Computed values

r²SCAN+D4 run on Ag2Li4Te3 (space group P-3m1) finished: formation energy from the elements = -0.81 eV/atom